First-principles data

Formula & Symmetry & Method & Calculated band gap [eV] \\
\hline
Sc$_{2}$WO$_{6}$ & Pbcn, #60 & HSE06 hybrid DFT & 4.40 \\
Li$_{2}$Ba$_{2}$HfS$_{5}$ & C2/m, #12 & DD-r2SCANH with spin-orbit coupling & 2.59 \\